{"compound": "α-cristobalite SiO₂(101) surface with 4.9 single silanols/nm²", "system": "etch step (*O)SiF3 + NH3(g) → *OH + SiF3(NH2)(g) (NH3 breaking the last Si-O back bond; once the site has reacted with 2 HF), 1.63 nm² cell", "method": "r2SCAN+rVV10", "remark": "charges from the smooth valence density", "Bader charge of the reacting Si atom at the transition state [e]": 3.24, "Bader charge of the reacting O atom at the transition state [e]": -1.53, "Bader charge of the reacting N atom at the transition state [e]": -1.63, "Bader charge of the reacting H atom at the transition state [e]": 0.60}
{"compound": "otherwise hydrogen-covered (000-1) face of 4H-SiC with bilayer steps", "system": "reaction C2H4(g) → C2H4* (addition to dangling bonds; one C atom bonds to each site) at an atom of a step's edge and a top atom bonded to it (bare Si and bare C), 2.62 nm² cell", "method": "r2SCAN+rVV10", "Bader charge of the reacting Si atom at the transition state [e]": 2.75}
{"compound": "amorphous Si3N4 with 4.3 NH2 and 4.3 NH per nm²", "system": "reaction [C5H7O2]* + MoO2Br2 → Br* + [C5H7O2]MoO2Br at a full inhibitor layer of acetylacetone (enol) (bound by Hacac + NH2* → C5H7O2* + NH3; 3.4 per nm²), 1.16 nm² cell", "method": "r2SCAN+rVV10", "remark": "one patch of a glass that a learned potential made; the slab has a lower form", "Bader charge of the reacting Si atom at the transition state [e]": 2.99, "Bader charge of the reacting O atom at the transition state [e]": -1.21, "Bader charge of the reacting Mo atom at the transition state [e]": 2.33, "Bader charge of the reacting Br atom at the transition state [e]": -0.48}